Computed values

## Cu4AlGa3Te8 [C2]
r²SCAN results
density: 5.731 g/cm³
mean distance to the nearest neighbour: 2.590 Å
lattice constant a: 8.538 Å
lattice constant b: 12.01 Å
lattice constant c: 8.542 Å
β of the conventional cell: 90.00 °

## lanthanum oxide (La3O8) [P-31m]
GGA-PBEsol results
density: 4.935 g/cm³
mean distance to the nearest neighbour: 2.342 Å
lattice constant a: 6.694 Å
lattice constant c: 4.723 Å
mean distance from La to its 6 nearest neighbours: 2.395 Å